Simulation summary

When the Mn + Ag system (two neutral atoms in free space) (lowest electronic state found, relative to the separate atoms) is calculated with scalar-relativistic MP2 (remark: not checked against measurements), the pair potential V(r) at r = 0.3 Å is 7626.0 eV, the pair potential V(r) at r = 0.35 Å is 5126.9 eV, the pair potential V(r) at r = 0.4 Å is 3572.0 eV, the pair potential V(r) at r = 0.45 Å is 2565.8 eV, the pair potential V(r) at r = 0.5 Å is 1894.6 eV and the pair potential V(r) at r = 0.6 Å is 1026.8 eV.

When an O atom (neighbours Ga at 1.87 Å (which has 4 O), In at 2.13 Å (5 O), In at 2.16 Å (5 O)) in amorphous In-Ga-Zn oxide (In:Ga:Zn = 3:1:1) (defect-free, quenched sample 4, 1 eV broadening, energy scale calibrated to ZnO's measured peak) is calculated with LAK with a full core hole on r2SCAN geometries (remark: not checked against measurements; a learned potential made the glass), the X-ray absorption cross-section σ at O K-edge peak 1 of 3 is 1.09 Mb, the oxygen K-edge photoabsorption cross section at peak 2 of 3 is 0.48 Mb and the O K-edge XANES peak cross-section (peak 3 of 3) is 0.46 Mb.

We ran rev-vdW-DF2 on the band of the rock of SiH2 bonded to two Si (one mode per cell) at the reacting site before the step Cl* + H* → HCl(g) (with one atom from each of two neighbouring top atoms that aren't dimerised (SiH-Cl and SiH-H); each site atom also has an outer H) on Si(001)-(2×1) surface terminated with hydrogen except at the reaction site (2.4 nm² cell) (remark: less sure, as it couples to atoms that were held) and found that its harmonic frequency ω is 372 cm-1.

We ran r2SCAN ΔSCF on a H interstitial complexed with Si on the N site in β-Si3N4 (charge 0, on the N site with 3 Si at 1.73 to 1.74 Å, atom: N with 3 Si at 1.76 Å, 4.7 Å from the defect) (remark: such values missed their lab check) and found that its ΔEB(N 1s) relative to the same site in the perfect lattice is 0.33 eV, its N 1s core-level shift with respect to the site-averaged pristine bulk value is 0.43 eV, its initial-state contribution to the N 1s core-level shift relative to the same site in the perfect crystal is 0.47 eV and its core-hole screening component of the nitrogen 1s XPS chemical shift vs. the same crystallographic site in the defect-free crystal is -0.14 eV.

When an O atom (bonded to Ru) of intact adsorbed RuO4 on TiN(111) with a mixed O/OH termination (O:OH = 2:1) filling all sites of the next N layer (coverage 1.08 per nm²) is calculated with r2SCAN ΔSCF on r2SCAN+rVV10 geometries (remark: its lab check passed, but had no case like this; an idealized termination; partly dissociated, with a bond stretched by over 18%; a bond of the surface opens; a charge-transfer final state, so the main line may lie higher), the EB(O 1s) (EF = 0, calibrated to one experimental line) is 530.20 eV.

When the Si + Ag system (two neutral atoms in free space) (lowest electronic state found, spin-unrestricted) is calculated with scalar-relativistic CCSD(T) (remark: unlike r2SCAN's), the number of excess majority-spin electrons at a distance of 1.4 Å is 1 and the number of excess majority-spin electrons at a distance of 1.5 Å is 1.

We ran DFT (r2SCAN) on a substitutional fluorine impurity (F_O) in amorphous In-Ga-Zn-O of composition In:Ga:Zn = 1:2:1 (remark: a learned potential made the glass; not checked against measurements; the sites that gave a value needn't be typical) and found that its σ(ΔE_rxn) over sites for filling V_O from ½F2 (q = 0 → +1, EF = EC) is 0.39 eV and its σ(ΔE_rxn) over sites for filling V_O from ½F2 (q = +2 → +1, EF = EC) is 0.42 eV.

We ran r2SCAN+rVV10 on the clean Pd(110) surface after uptake of 18.7 Cl atoms/nm² (0.86 nm² cell) (remark: a rebuilt layer, which a real surface needn't reach; its electronic state is in doubt; r2SCAN+rVV10's magnetism here may be an artefact) and found that its total number of ruptured back bonds in the cell is 44.